DFT results

Q: What does harmonic transition-state theory on rev-vdW-DF2 give for the reaction AlH(N(CH3)3)* → AlH* + N(CH3)3* on Al/Cu-terminated η2-CuAl(001) (axes b < c < a) (remark: this method missed its lab check on barriers)?
A: The log10 of the forward rate constant in s⁻¹ (200 °C) is 6.4, the log10 of the forward rate constant in s⁻¹ (300 °C) is 7.6, the log10 of the forward rate constant in s⁻¹ (400 °C) is 8.5 and the log10 of the backward rate constant in s⁻¹ (300 °C, per site at unit coverages) is 6.4.

Task: estimate the HSE06 ΔSCF on r²SCAN+rVV10 geometries result for a surface O atom (bonded to O and 2 Ti; 1.3 Å below the adsorbate-free surface's top heavy atom) beside reacted F2 (split into 2 × F (on Ti)) on hydroxylated (001) surface of anatase TiO2 with 4.7 terminal OH groups per nm² (surface coverage 0.78 nm⁻²) (remark: its lab check passed, but had no case like this; the real surface's full reconstruction is left out; other products may be lower; less sure, as electrons probably drifted into a level that the hole pulls down).
Answer: core-level O 1s binding energy (from the vacuum level of the adsorbate-free surface, calibrated to one measured line) 538.64 eV and core-level O 1s binding-energy shift (relative to the substrate's own line) 2.88 eV

Q: What does rev-vdW-DF2 give for the band of the symmetric C-H stretch of CH3 bonded to three Ru (2 modes per cell) at the reacting site before the step AlMe2* → AlMe* + Me* (earlier: AlMe3 monomer dissociates at its bond to Me) on bare ruthenium (0001) substrate (cell area 1.0 nm²) (remark: one Me had left the Al atom beforehand, which the equation doesn't show; other bonds also changed, which the equation doesn't show)?
A: The mean length of the stretching bonds is 1.127 Å.

Task: estimate the RPBE//r²SCAN+rVV10 result for the reaction H2O(g) + H* → OH* + H2(g) (exchange with a surface group; the molecule's H atom bonds to the surface group's H atom, and the rest of the molecule stays on the surface) at a surface Al atom on otherwise clean AlN(11-20) (1.07 nm² cell) (remark: not checked against measurements; a lower path may exist; the saddle may be that of another motion).
Answer: activation barrier (from the adsorbed state) 1.07 eV, transition-state energy (relative to the separated reactants) -0.37 eV, reverse barrier (from the adsorbed products) 0.05 eV and overall barrier (largest rise from any state to a later one, desorption included) 1.07 eV

Task: estimate the HSE result for the O_i-Zr_Si associate in alpha-quartz silica (N↑ − N↓ equivalent to 2 μB at q = +2 and 1 μB at q = +1) (remark: it has rearranged away from the named sites).
Answer: mass-weighted displacement ΔQ between the charge states (+2/+1) 7.97 amu^½ Å and largest displacement of an atom between the charge states (+2/+1) 1.11 Å

Task: estimate the HISS result for Ge on Si's site next to S on C's site in 4H-SiC [P63mc] (on the hexagonal site of C and the hexagonal site of Si, net spin 0 μB at charge +2 and 1 μB at charge +1) (remark: the pair isn't bound at some charges; such values missed their lab check).
Answer: vertical photoionization energy (electron release from charge +1) 1.46 eV and vertical emission energy if radiative (hole capture at charge +1) 2.22 eV

Q: What does HSE give for the H_i-V_Si associate in β-silicon nitride (N↑ − N↓ equivalent to 1 μB at q = -2 and 0 μB at q = -3) (remark: one charge is never the lowest (negative U); such values missed their lab check)?
A: The emission width at 0 K (electron capture at charge -2) is 0.61 eV and the emission width at 0 K (hole capture at charge -3) is 0.47 eV.

Task: estimate the rev-vdW-DF2 result for Al(CH3CH(CH2)CH3)3 adsorbed on Al/Sc-terminated Al3Sc(111) precovered with 2.0 (MeCp) per nm² (surface cell area 2.03 nm²).
Answer: shortest bond from adsorbate Al to surface Al 2.92 Å, longest Al-C bond length within the adsorbate 2.04 Å and longest C-C bond length within the adsorbate 1.55 Å